DFT results

Q: What does PBEsol give for Zr2PdLi3Al2 (P3m1, no. 156)?
A: The density of states within about 0.2 eV of the Fermi level is 0.596 states/eV per atom.

Q: What does PBEsol give for Cs4SrCaMg2Bi4 (Ama2)?
A: The energy of formation is -0.62 eV per atom.

Task: estimate the PBEsol result for NiMoF6 (R-3, no. 148).
Answer: elastic constant C44 42.76 GPa, largest spin moment on one atom 1.515 μB, Poisson's ratio (Hill average) 0.171, longitudinal speed of sound in a polycrystal 3.919 km/s, transverse speed of sound in a polycrystal 2.468 km/s and elastic Debye temperature 346.8 K

Q: What does LDA give for CsVCl6 (F-43m, no. 216)?
A: The computed band gap is 0.62 eV.

Q: What does PBEsol+U give for VTe (Cmcm) (+1% biaxial strain in the (001) plane)?
A: The largest spin moment on one atom is 2.452 μB.

Task: estimate the r2SCAN+rVV10 result for HfZr2NbSe8 (P2/m, no. 10).
Answer: density of states within about 0.4 eV of the Fermi level 0.298 states/eV per atom

Task: estimate the HSE06 result for In2AlP2As (Cm).
Answer: computed band gap 1.70 eV

Q: What does HSE06+D3(BJ) give for C3H9ISn (P2_1/m, no. 11) (at a pressure of 3 GPa) (remark: without LO-TO splitting)?
A: The top optical phonon is 3232 cm⁻¹.

Task: estimate the PBEsol result for IrCo (I4_1/amd, no. 141).
Answer: density of states within about 0.2 eV of the Fermi level 1.234 states/eV per atom, mean Fermi velocity 3.797 10⁵ m/s, spin polarisation near the Fermi level -18.50 % and largest spin moment on one atom 0.828 μB

Task: estimate the PBEsol result for Y2CoIr2Rh (C2/m).
Answer: volume 16.6 Å³ per atom

Q: What does PBEsol give for a 2D sheet of TiCl3 (+1% uniaxial strain along the shortest lattice vector) (remark: doubtful)?
A: The energy relative to the unstrained cell is 4.606 meV/atom and the uniaxial stress, positive in tension is -0.076 N/m.

Q: What does PET-OMat-S (machine-learned potential) give for PuRu2 (Fd-3m, no. 227)?
A: The energy of formation is -0.17 eV per atom.